First-principles data

CuHg<sub>2</sub>InSe<sub>4</sub> (Cm, #8), temperature: 300
functional: PET-MAD, anharmonic (SCPH), static frequency at 300 K, on a structure that the potential relaxed and DFT didn't
lowest static optical phonon frequency at Γ (SCPH, ML potential, 300 K): 21 cm-1